Calculated properties

compound & space group & theory & formation energy [eV/atom] \\
\hline
Ba2Sr3CaSi2O10 & Cmmm & HSE06 & -3.03 \\
Al4 Au2 Co1 Os2 & I4mm & r2SCAN & -0.43 \\